Calculated properties

crystal	system	theory	remark	initial-state Se 3d BE shift vs. the perfect crystal (avg. of 2 atoms, 4.2 Å from defect center) [eV]	initial-state W 4f BE shift vs. the perfect crystal (avg. of 2 atoms, 4.2 Å from defect center) [eV]	initial-state Se 3d BE shift vs. pristine bulk (one atom, 4.8 Å from defect center) [eV]
2H-WSe₂	Se-site P neighboring W-site Nb, 2H polytype, experimental lattice constants, charge state 0	DFT (r2SCAN)	such values missed their lab check, which had only other elements	-0.10	-0.14	-0.15